Calculated properties

amorphous Ga-Zn-O with Ga:Zn = 2:1, O atom (bonded to 3 Ga; 3.00 Å from the defect) at an O vacancy (charge 0; the missing O was bonded to 2 Ga and 1 Zn; nearest metals Ga at 1.4 Å, Ga at 1.6 Å, Zn at 2.4 Å, Ga at 3.1 Å and Ga at 3.3 Å) / LAK on r2SCAN geometries (remark: such values missed their lab check; a learned potential made the glass) / nuclear quadrupole coupling constant C_Q of ¹⁷O: 5.98 MHz
hydrogen-passivated (2×1) reconstruction of the silicon (001) surface, outside the reaction site, reaction Si3H8(g) → Si3H7* + H* (dissociative adsorption) at neighbouring atoms of two dimers in one row (bare Si and bare Si), 2.36 nm² supercell / rev-vdW-DF2//r2SCAN+rVV10 (remark: not checked against measurements) / adsorption energy before reaction (negative if bound): -0.77 eV / reaction energy relative to the separated reactants: -2.67 eV
α-Al$_2$O$_3$, substitutional Ga on the Al site neighboring an interstitial H atom, net spin moment: 1 μB for charge -2, 0 μB for charge -3, metastable defect configuration for charge -3 / HISS (remark: the pair isn't bound at some charges) / offset ΔQ of the potential energy curve minima for charge states -2 and -3: 1.68 amu^½ Å / ΔR$_{max}$ between charge states -2 and -3: 0.13 Å
interstitial Mg atom in hydrogenated amorphous carbon (a-C:H) containing 36 at.% H, charge state +2, ground-state site in each structural model, averaged over models / DFT (r2SCAN) (remark: the glass is a bond-switching model; charge or spin leaves the guest in some cells) / Mg Bader charge: 1.71 e / N↑ − N↓: 0.0 μ_B
4H-SiC, antisite Si on the C sublattice neighboring an interstitial F atom, at the k site of the C sublattice, magnetization 1 μB (charge state +2) and 0 μB (charge state +1), metastable geometry in charge state +1 / HISS + one-dimensional multiphonon theory with HSE06 coupling (remark: one charge is never the lowest (negative U); such values missed their lab check badly, and real capture can be far faster) / hole capture cross section by direct multiphonon emission at 300 K for the defect in charge state +1: 8.9e-18 cm²
reaction 11/8 Mo5Si3(s) + MoO2Br2(g) → 21/8 Mo3Si(s) + SiO2(s) + 1/2 SiBr4(g) / r2SCAN+rVV10//rev-vdW-DF2 (remark: this method missed its lab check, putting depositions too far uphill) / electronic energy of reaction: -4.26 eV / ΔG$_{rxn}$ (200 °C, each gas at 1 bar): -3.50 eV / ΔG$_{rxn}$ (300 °C, each gas at 1 bar): -3.36 eV / ΔG$_{rxn}$ (400 °C, each gas at 1 bar): -3.22 eV
elementary step CH$_3$N(CH)CH$_2$CN(CH)CH$_3$* + * → CH$_3$N(C)CH$_2$CN(CH)CH$_3$* + H* on Co(0001) / harmonic transition-state theory on RPBE//rev-vdW-DF2 (remark: the program warned about an electronic state) / log10 of the forward rate constant in s⁻¹ at 200 °C: 12.9 / log10 of the forward rate constant in s⁻¹ at 300 °C: 13.1 / log10 of the forward rate constant in s⁻¹ at 400 °C: 13.1 / log10 of the reverse reaction rate per site in s⁻¹ at unit coverages and 300 °C: 7.1
amorphous In-Ga-O with In:Ga = 1:5, H atom (neighbours Ga at 1.56 Å (which has 3 O), In at 2.29 Å (5 O); nearest O at 2.69 and 2.73 Å) at an O vacancy holding one H (charge +1; as H on metal; the missing O was bonded to 1 In and 2 Ga; nearest metals Ga at 1.8 Å, In at 2.3 Å, Ga at 3.0 Å, Ga at 3.6 Å and Ga at 3.7 Å) / HSE06 on r2SCAN geometries (remark: such values missed their lab check, which had only other elements; a learned potential made the glass; includes a lasting rearrangement of the glass) / ²H C_Q: 0.081 MHz / asymmetry parameter η of the electric field gradient tensor: 0.14
Rh(CH2CHCHCH2)Cp adsorbed on Rh(111) precovered with 7.6 CO per nm², 1.57 nm² cell / rev-vdW-DF2 / Bader net charge Q$_{ads}$: 0.66 e / change in work function due to adsorption: -1.08 eV / highest-frequency harmonic mode of the adsorbate: 3173 cm-1
monoclinic HfO$_2$ (space group P2$_1$/c, monoclinic), substitutional C on the O site neighboring an interstitial Li atom, charge 0, spin 1/2, on the O site with 4 Hf at a mean 2.20 Å, about C1 symmetry, nucleus: Hf with 6 O at 2.03 to 2.25 Å and 1 C at 2.31 Å, 2.31 Å from the atom with the most spin / DD-PBE0 on HSE06 geometries / net spin within the atom's Voronoi cell: 0.095 electrons
alpha-cristobalite SiO$_2$ (101) surface carrying 4.9 × 10¹⁴ single silanols/cm², band of the O-H stretch of hydrogen-bonded OH bonded to Si (one mode per cell) at the reacting site after the step O-MoCl3(OH)* + H2O → O-MoCl2(OH)2* + HCl (earlier: MoCl5 binds at O-H and loses Cl as HCl, then H2O replaces the grafted group's Cl with OH, releasing HCl), 1.6 nm² surface cell / r2SCAN+rVV10 (remark: such values missed their lab check in r2SCAN+rVV10; the product may have lower forms) / harmonic wavenumber: 3567 cm-1 / harmonic band position after H → D exchange: 2599 cm-1
a shorted capacitor of polar (Pca21) Hf0.5Zr0.5O2 (001) between N-ended TiN(111) electrodes, 8 cation planes thick, ordered alloy, rock-salt TiN strained to fit the film, abrupt single-domain model, polarization counted from cubic fluorite, with 1 O removed for each outermost cation at its top interface, polarized toward the top interface / r2SCAN+rVV10 (remark: not checked against measurements; an electrode reconstructed) / zero-field OOP polarization of the mid-film geometry (ref. cubic fluorite): 45.1 μC/cm² / electric flux density D at mid-thickness of the film: 42.8 μC/cm² / relative change in out-of-plane lattice spacing from bulk to film center at the same in-plane lattice: 0.4 %
BiSbTe$_3$ (space group P2/m, monoclinic), substitutional Mo on the Sb site, ordered alloy, at the chemical-potential limit that minimizes the defect formation energy, μ_Mo = -0.48 eV and μ_Sb = 0 eV referenced to the elements / r2SCAN+rVV10 with HSE06 band edges (remark: an unsure finite-size correction; not checked against measurements) / defect formation energy of the +3 charge state for E$_F$ at the valence band edge: 1.50 eV / defect formation energy of the 0 charge state for E$_F$ at the valence band edge: 0.98 eV / defect formation enthalpy with the Fermi energy at midgap: 0.98 eV
(110) surface of molybdenum with a 2×1 superstructure of oxygen in threefold hollows at half-monolayer coverage, surface Mo atom (bonded to O and 10 Mo, and to N of the adsorbate; 0.9 Å below the adsorbate-free surface's top heavy atom) beside the adsorbed product of the step SiH3(NiPr2) → SiH3* + NiPr2*, adsorbed at a surface density of 0.89 × 10¹⁴ per cm² / r2SCAN ΔSCF on r2SCAN+rVV10 geometries (remark: its lab check passed, but had no case like this; the product may have lower forms) / binding energy of the Mo 3d5/2 photoemission line (zero at the Fermi level, calibrated using one measured line): 228.24 eV / Mo 3d5/2 core-level shift with respect to the substrate line: 0.34 eV / initial-state contribution to the Mo 3d5/2 core-level shift relative to the substrate peak: 0.45 eV / final-state (screening) contribution to the Mo 3d5/2 binding energy shift from the substrate line: -0.11 eV
beta-Si$_3$N$_4$, substitutional C on the Si site neighboring substitutional Hf on the Si site, net spin moment: 1 μB for charge +1, 0 μB for charge 0, metastable defect configuration for charge 0 / hybrid DFT (HSE06) / offset ΔQ of the potential energy curve minima for charge states +1 and 0: 2.06 amu^½ Å / ΔR$_{max}$ between charge states +1 and 0: 0.23 Å
BH$_2$OC(CH$_3$)(CHC(CH$_3$)(O))(ads) → BHOC(CH$_3$)(CHC(CH$_3$)(O))(ads) + H(ads) on Ru(10-15) / harmonic transition-state theory on optB88-vdW//rev-vdW-DF2 (remark: the same calculation in rev-vdW-DF2 missed its lab check on barriers; a lower, chelated state may have been missed) / log10 of the forward rate constant in s⁻¹ at 200 °C: 12.8 / log10 of the forward rate constant in s⁻¹ at 300 °C: 13.0 / log10 of the forward rate constant in s⁻¹ at 400 °C: 13.0
wurtzite GaN (space group P63mc), interstitial Ta, net spin 0 μB at charge +5 and 1 μB at charge +4 / HSE06 + one-dimensional multiphonon theory (remark: the same atoms are lower as another defect; an unsure charge correction; from an extrapolated curve; other routes probably dominate; such values missed their lab check badly, and real capture can be far faster) / direct multiphonon-emission cross section for conduction-band electron capture at 300 K, q = +5: 8.1e-23 cm² / direct multiphonon-emission cross section for conduction-band electron capture at 150 K, q = +5: 3.5e-24 cm² / direct multiphonon-emission cross section for conduction-band electron capture at 450 K, q = +5: 1.8e-21 cm² / direct multiphonon rate coefficient for electron capture at T = 300 K into the defect with initial charge q = +5: 2.1e-15 cm³/s / apparent activation energy for thermally activated electron capture, from σ$_n$(T) near 300 K, capture at charge +5: 0.17 eV
transition state 2 for aqueous-phase rupture of the Si–N bond by H₂O with NH$_3$ assistance in a Si(NH$_2$)(OH)$_2$-NH$_2$ cluster representing silicon nitride, 3 further explicit waters, etchant at 1 mol/L, associative path; at this point: H transfer / ωB97M-V/SMD//B3LYP-D4 / Wiberg bond order between the central Si and the leaving N: 0.36 / IAO-derived charge of the silicon center: 1.78 e / q$_{IAO}$(leaving N): -0.76 e
amorphous In-Ga-Zn-O (In:Ga:Zn = 1:3:6), Zn atom (neighbours O at 1.88, 1.93 and 1.99 Å; nearest metal Zn at 2.73 Å; 3.28 Å from the defect) at an O vacancy (charge +2; the missing O was bonded to 2 Ga and 1 Zn; nearest metals Ga at 1.8 Å, Zn at 1.9 Å, Ga at 2.7 Å, In at 3.1 Å and Zn at 3.1 Å) / DFT (r2SCAN) (remark: such values missed their lab check; a learned potential made the glass) / C_Q (e²qQ/h) of ⁶⁷Zn: 39.6 MHz / asymmetry parameter η of the electric field gradient tensor: 0.77
single sulfur atom adsorbed on a suspended InSe monolayer / r2SCAN+rVV10 with spin–orbit coupling (remark: the same atoms are lower as another defect; such values missed their lab check) / (+/0) charge transition level above the VBM: -0.21 eV / (+/0) charge transition level below the CBM: 2.26 eV / (+1/0) charge transition level relative to the vacuum level: -6.45 eV / (0/-) charge transition level above the VBM: 2.40 eV / (0/-) charge transition level below the CBM: -0.36 eV / (0/-1) charge transition level relative to the vacuum level: -3.84 eV
Si dangling bond (backed by three N) with the Si replaced by P, near the interface of Si$_3$N$_4$ on the polar faces of Al$_{0.25}$Ga$_{0.75}$N, 5.1 Å into amorphous Si$_3$N$_4$ from interface 2 (N face, (000-1), of Al$_{0.25}$Ga$_{0.75}$N) / hybrid DFT (HSE06) (remark: one site in one model; not checked against measurements) / passivation reaction energy (negative if exothermic) exchanging atoms with black P and Si (Fermi level at mid-gap of Al0.25Ga0.75N): -0.22 eV
GaN (space group P63mc) doped with 1.2×10²¹ cm⁻³ Sb (2.78% of the N sublattice), periodic neutral impurities, r2SCAN lattice of the undoped host, spin-orbit coupling neglected / HSE06 on r2SCAN geometries (remark: not checked against measurements) / calculated mean energy of the third-lowest impurity band in the gap (above the valence band edge): 1.29 eV / calculated bottom of the third-lowest impurity band in the gap (above the valence band edge): 1.14 eV / calculated top of the third-lowest impurity band in the gap (above the valence band edge): 1.44 eV / filling of the third-lowest impurity band in the gap: 100 % / share on Sb of the third-lowest impurity band in the gap: 39 % / share on Sb's neighbors of the third-lowest impurity band in the gap: 17 %
single Sb atom adsorbed at a close-packed step of Al(100) / RPBE / energy at the lower step edge relative to the terrace: 0.031 eV
AlN, substitutional Sc on the Al site neighboring the N vacancy, charge +2, spin 1/2, about Cs symmetry, nucleus: Al with 4 N at 1.88 to 1.93 Å, 5.36 Å from the atom with the most spin, mean of 2 alike / r2SCAN on HSE06 geometries (remark: rough, as it's sensitive to the k-mesh; the isotropic part lacks core polarization) / isotropic component of the aluminum-27 hyperfine interaction: 12.9 MHz / axial part b of the aluminum-27 hyperfine interaction (A∥ = A$_{iso}$ + 2b): 0.75 MHz